Simulation summary

Calculations on calcium incorporated on the gallium sublattice (CaGa) in wolframite-type TaGaO4 (1 out of 4) with r2SCAN yield a substitution energy of 0.0 eV. With r2SCAN, we obtain for manganese incorporated on the iron sublattice (MnFe) in Rh2O3(II)-type Fe2O3 (1 out of 16) a substitution energy of -1.0 eV. With r2SCAN+rVV10, we obtain for gold incorporated on the platinum sublattice (AuPt) in barium platinum arsenide Ba3PtAs4 (C2/m) (1 out of 5) (remark: doubtful) a substitution energy of 0.8 eV. Calculations on lanthanum incorporated on the yttrium sublattice (LaY) in magnesium yttrium germanide Mg2YGe2 (I4/mmm) (1 out of 5) with PET-OMat-S (machine-learned potential) yield a substitution energy of -0.5 eV. With PBEsol, we obtain for strontium incorporated on the lanthanum sublattice (SrLa) in lanthanum cobalt silicide LaCoSi3 (I4mm) (1 out of 5) a substitution energy of 1.2 eV. Calculations on thallium incorporated on the cesium sublattice (TlCs) in CsHIF7 (P-1) (1 out of 4) with r2SCAN yield a substitution energy of 2.6 eV. Calculations on silicon incorporated on the tin sublattice (SiSn) in cubic SnBaO3 (Pm-3m) (1 out of 8) with HSE06 (remark: doubtful: it includes the strain energy of another functional's geometry) yield a substitution energy of -1.5 eV. With LDA, we obtain for Sb substituting for Te (next to 1 Ag and 3 Ga) in AgGaTe2 (R3m) (1 in 14) a substitution energy of 0.0 eV. With AM05, we obtain for antimony incorporated on the selenium sublattice (SbSe) in Bi2Ba5OSe (P4/mmm) (1 out of 4) (remark: doubtful: it includes the strain energy of another functional's geometry) a substitution energy of 2.1 eV. With PBEsol, we obtain for boron incorporated on the silicon sublattice (BSi) in ZnCuAgSiTe4 (I-4) (1 out of 4) a substitution energy of 1.1 eV. Calculations on gold incorporated on the silver sublattice (AuAg) in Ag-Sn compound Ag3Sn (Pm-3m) (1 out of 24) with HSE06 yield a substitution energy of -0.2 eV. Calculations on carbon incorporated on the boron sublattice (CB) in scandium thallium boride Sc3TlB (R-3m) (1 out of 7) with rev-vdW-DF2 (remark: doubtful: it includes the strain energy of another functional's geometry) yield a substitution energy of -1.5 eV. Calculations on Ga substituting for Zn (next to 6 Ag and 2 Au) in AuAg5Zn6 (Cmmm) (1 in 18) with PBEsol yield a substitution energy of 0.1 eV. With r2SCAN+SOC, we obtain for tungsten incorporated on the gold sublattice (WAu) in α-AuTi (1 out of 16) (remark: doubtful: it includes the strain energy of another functional's geometry) a substitution energy of 2.6 eV. With optB88-vdW, we obtain for Pt substituting for Cu in PdCuAl2 (P4/mmm) (1 in 8) (remark: doubtful: it includes the strain energy of another functional's geometry) a substitution energy of -1.7 eV. Calculations on O substituting for S (site 2 of 2) in BaHf4S8 (R-3m) (1 in 16) with r2SCAN (remark: doubtful) yield a substitution energy of -2.0 eV. Calculations on As substituting for Si in Ta2Ni2GeSi (Pmc21) (1 in 4) with r2SCAN yield a substitution energy of 0.6 eV. Calculations on tellurium incorporated on the phosphorus sublattice (TeP) in potassium zinc phosphide KZnP (P63/mmc) (1 out of 8) with PBEsol yield a substitution energy of 0.6 eV. Calculations on selenium incorporated on the bromine sublattice (SeBr) in CuAs7PS7Br (P21/c) (1 out of 4) with MACE-MPA-0+D3(BJ) (machine-learned potential) yield a substitution energy of 1.2 eV. With r2SCAN, we obtain for niobium incorporated on the molybdenum sublattice (NbMo) in beta-Mn-type Al2Mo3C (1 out of 12) a substitution energy of -0.8 eV. Calculations on aluminum incorporated on the silicon sublattice (AlSi) (site 1 of 2) in WHfSi2C4 (P3m1) (1 out of 8) with r2SCAN+SOC yield a substitution energy of 0.3 eV. Calculations on germanium incorporated on the phosphorus sublattice (GeP) (next to 2 Al, 1 Ga and 1 P) in ordered Ga0.5Al0.5P (C2/m) (1 out of 16) with PBEsol yield a substitution energy of 1.5 eV. Calculations on sulfur incorporated on the bromine sublattice (SBr) (3-fold site) in ordered Cs0.6Li0.4Br (Cm) (1 out of 15) with HSE06 yield a substitution energy of 2.7 eV. Calculations on Ir substituting for Rh in InRhF6 (R-3) (1 in 4) with PBEsol yield a substitution energy of 1.0 eV. With r2SCAN+D3(BJ), we obtain for tantalum incorporated on the niobium sublattice (TaNb) in NbHf2S3Te3 (P3m1) (1 out of 4) a substitution energy of 0.2 eV. Calculations on selenium incorporated on the sulfur sublattice (SeS) (site 6 of 8) in ordered Cd0.125Zn0.875S (Pm) (1 out of 16) with r2SCAN+D4 yield a substitution energy of 0.5 eV. With r2SCAN, we obtain for magnesium incorporated on the arsenic sublattice (MgAs) in Cu3AsS4 (P-43m) (1 out of 4) a substitution energy of -2.5 eV. Calculations on vanadium incorporated on the nickel sublattice in Fe-Pt-Ni compound FePt2Ni (P4/mmm) (1 out of 8) with SOGGA (remark: doubtful: it includes the strain energy of another functional's geometry) yield a substitution energy of -1.0 eV. Calculations on As substituting for Te in ZnGaAlSe3Te (P1) (1 in 5) with LDA (remark: doubtful: it includes the strain energy of another functional's geometry) yield a substitution energy of 1.3 eV. Calculations on W substituting for V in NbVP (P31m) (1 in 9) with PBEsol yield a substitution energy of 1.0 eV. With HSE06, we obtain for palladium incorporated on the tin sublattice (PdSn) in kesterite SnZnCu2Se4 (I-4) (1 out of 4) (remark: doubtful: it includes the strain energy of another functional's geometry) a substitution energy of 2.2 eV. Calculations on bismuth incorporated on the tellurium sublattice (BiTe) (4-fold site) in NiCa2Te4O10Cl2 (P-1) (1 out of 8) with r2SCAN yield a substitution energy of 0.4 eV.